r2SCAN meta-GGA run on Sn3Si3Bi (P21/c) finished: heat of formation = 0.07 eV atom⁻¹